{"formula": "hafnium mononitride (HfN)", "sg": "Fm3̄m", "case": "magnesium-on-hafnium substitution (MgHf)", "xc": "RPBE on r2SCAN geometries", "remark": "not checked against measurements", "dissolution energy of Mg with elemental bulk Mg and Hf as reference states [eV]": 0.64}
{"formula": "Sn interstitial in a-ZrO₂", "case": "charge +4, Fermi level at mid-gap, mean over cells' lowest sites", "xc": "HSE06 on r2SCAN geometries", "remark": "not checked against measurements; a learned potential made the glass; this method may prefer other sites", "solution energy relative to a free tin atom [eV]": -4.06}
{"formula": "OsAl", "sg": "Pm-3m", "case": "Rh on Al's site, rich limits set by the pure elements or spontaneous vacancies, ignoring other compounds", "xc": "optB86b-vdW on r2SCAN geometries", "remark": "not checked against measurements", "defect formation energy of dissolved Rh, Os-rich chemical potentials, bulk Rh reference [eV]": 1.18, "defect formation energy of dissolved Rh, Al-rich chemical potentials, bulk Rh reference [eV]": 1.91}
{"formula": "Sn interstitial in a-Si₄O₅N₂", "case": "charge +1, Fermi level at mid-gap, mean over cells' lowest sites", "xc": "DD-PBE0 on r2SCAN geometries", "remark": "not checked against measurements; a learned potential made the glass; charge or spin leaves the guest in some cells", "solution energy relative to a free tin atom [eV]": -1.55}
{"formula": "TiAlN₂", "sg": "I4₁/amd", "case": "Cl trapped at a vacancy of N, Cl next to 3 Al and 3 Ti and 2 N, including the vacancy's formation, Cl taken from HCl with release of H2, removed N referred to the pure element", "xc": "r²SCAN", "remark": "not checked against measurements", "solution energy without ZPE correction [eV]": 6.23, "zero-point-corrected energy of solution ΔE_sol [eV]": 6.25}
{"formula": "amorphous SiOₓ with x = 1.5 (modelled as Si44O66)", "case": "one He atom, at one cell's lowest site, centred 3.02 Å from the nearest atom of the undisturbed glass, closest contact He to O 3.03 Å", "xc": "rev-vdW-DF2 on r2SCAN+rVV10 geometries", "remark": "not checked against measurements; the glass is a bond-switching model", "binding energy of the dissolved species in the host (free gas as zero, negative if bound) [eV]": -0.05}
{"formula": "TaN", "sg": "P-6m2", "case": "Ar trapped at a vacancy of Ta, Ar next to 6 N and 8 Ta, including the vacancy's formation, Ar taken from Ar gas, removed Ta referred to the pure element", "xc": "RPBE on rescaled r2SCAN geometries", "remark": "not checked against measurements", "solution energy without ZPE correction [eV]": 10.19, "energy of solution corrected for zero-point vibrations using r2SCAN frequencies [eV]": 10.25}
{"formula": "ruthenium(IV) oxide (RuO₂)", "sg": "P4₂/mnm", "case": "fluorine in an interstitial position (Fᵢ), most stable site, F taken from HF with release of H2", "xc": "RPBE on rescaled r2SCAN geometries", "remark": "not checked against measurements; run without spin, though r2SCAN would give the crystal moments", "solution energy without ZPE correction [eV]": 4.94, "energy of solution corrected for zero-point vibrations using r2SCAN frequencies [eV]": 4.90}
{"formula": "La interstitial in a-MgSiO₃", "case": "charge +3, Fermi level at mid-gap, mean over cells' lowest sites", "xc": "HSE06 on r2SCAN geometries", "remark": "not checked against measurements; a learned potential made the glass", "solution energy relative to a free lanthanum atom [eV]": -9.18}
{"formula": "niobium disilicide (NbSi₂)", "sg": "P6₂22", "case": "platinum-on-niobium substitution (PtNb), rich limits set by the pure elements or spontaneous vacancies, ignoring other compounds", "xc": "RPBE on r2SCAN geometries", "remark": "not checked against measurements", "defect formation energy of dissolved Pt, Nb-rich chemical potentials, bulk Pt reference [eV]": 1.68, "defect formation energy of dissolved Pt, Si-rich chemical potentials, bulk Pt reference [eV]": 0.10}
{"formula": "cobalt disilicide (CoSi₂)", "sg": "Fm3̄m", "case": "zinc-on-silicon substitution (ZnSi), rich limits set by the pure elements or spontaneous vacancies, ignoring other compounds", "xc": "r²SCAN", "remark": "not checked against measurements", "defect formation energy of dissolved Zn, Co-rich chemical potentials, bulk Zn reference [eV]": 0.74, "defect formation energy of dissolved Zn, Si-rich chemical potentials, bulk Zn reference [eV]": 1.35}
{"formula": "Mo interstitial in a-Zr₂Al₂O₇", "case": "charge +4, Fermi level at mid-gap, mean over cells' lowest sites", "xc": "r2SCAN+rVV10 on r2SCAN geometries", "remark": "not checked against measurements; a learned potential made the glass", "solution energy with bulk molybdenum as the reference state [eV]": 0.72}
{"formula": "tungsten (W)", "sg": "Pm3̄n", "case": "substitutional lithium (LiW), the lowest of the inequivalent sites", "xc": "RPBE on r2SCAN geometries", "remark": "not checked against measurements", "E_sol(Li) vs. bulk Li [eV]": 1.93}
{"formula": "Ti₂AlC", "sg": "P6₃/mmc", "case": "F trapped at a vacancy of Al, F next to 3 Ti, including the vacancy's formation, F taken from F2 gas, removed Al referred to the pure element", "xc": "r2SCAN+rVV10 on rescaled r2SCAN geometries", "remark": "not checked against measurements", "solution energy without ZPE correction [eV]": -1.95, "energy of solution corrected for zero-point vibrations using r2SCAN frequencies [eV]": -1.93}
{"formula": "TaC", "sg": "Fm-3m", "case": "interstitial V", "xc": "RPBE on r2SCAN geometries", "remark": "not checked against measurements", "E_sol(V) vs. bulk V [eV]": 7.58}
{"formula": "platinum dialuminide (PtAl₂)", "sg": "Fm3̄m", "case": "iodine in an interstitial position (Iᵢ), most stable site, I takes a site of Pt and pushes that atom out, I next to 8 Al and 1 Pt, host Pt displaced off the lattice sites, I taken from HI with release of H2", "xc": "RPBE on rescaled r2SCAN geometries", "remark": "not checked against measurements; the lowest interstitial has a host atom off its site, which may take a high barrier to reach; in the undisturbed crystal it would dissolve less, bind to vacancies much more strongly and perhaps move faster", "solution energy without ZPE correction [eV]": 2.52, "energy of solution corrected for zero-point vibrations using r2SCAN frequencies [eV]": 2.54}
{"formula": "V2AlC", "sg": "P63/mmc", "case": "Rh on Al's site", "xc": "r²SCAN", "remark": "not checked against measurements", "dissolution energy of Rh with elemental bulk Rh and Al as reference states [eV]": 0.19}
{"formula": "K interstitial in a-Ta₅₀N₃₂O₁₈", "case": "relaxed from the largest voids, mean over sites", "xc": "PBEsol on r2SCAN geometries", "remark": "not checked against measurements; a learned potential made the glass; the glass settled further at some sites", "solution energy with bulk potassium as the reference state [eV]": -0.23}
{"formula": "RhAl", "sg": "Pm-3m", "case": "Fe on Al's site", "xc": "RPBE on r2SCAN geometries", "remark": "not checked against measurements", "dissolution energy of Fe with elemental bulk Fe and Al as reference states [eV]": 1.74}
{"formula": "an extra Mo atom in hydrogenated amorphous silicon nitride (SiN:H) with 20% H", "case": "charge +1, Fermi level at mid-gap, mean over cells' lowest sites", "xc": "r2SCAN+rVV10 on r2SCAN geometries", "remark": "not checked against measurements; the glass is a bond-switching model", "solution energy with bulk molybdenum as the reference state [eV]": 2.35, "solution energy relative to a free molybdenum atom [eV]": -3.64}
{"formula": "Sn interstitial in a-TiO₂", "case": "charge +2, Fermi level at mid-gap, mean over cells' lowest sites", "xc": "r2SCAN+rVV10 on r2SCAN geometries", "remark": "not checked against measurements; a learned potential made the glass", "solution energy with bulk tin as the reference state [eV]": -1.92, "solution energy relative to a free tin atom [eV]": -5.31}
{"formula": "tungsten disilicide (WSi₂)", "sg": "I4/mmm", "case": "iridium-on-tungsten substitution (IrW), rich limits set by the pure elements or spontaneous vacancies, ignoring other compounds", "xc": "optB86b-vdW on r2SCAN geometries", "remark": "not checked against measurements; may not be converged with the cell's size", "defect formation energy of dissolved Ir, W-rich chemical potentials, bulk Ir reference [eV]": 1.17, "defect formation energy of dissolved Ir, Si-rich chemical potentials, bulk Ir reference [eV]": 0.24}
{"formula": "osmium (Os)", "sg": "P6₃/mmc", "case": "substitutional vanadium", "xc": "PBEsol on r2SCAN geometries", "remark": "not checked against measurements", "E_sol(V) vs. bulk V [eV]": -0.81}
{"formula": "Mo₃Al", "sg": "Pm3̄n", "case": "nickel-on-molybdenum substitution (NiMo)", "xc": "optB86b-vdW on r2SCAN geometries", "remark": "not checked against measurements", "dissolution energy of Ni with elemental bulk Ni and Mo as reference states [eV]": 1.10}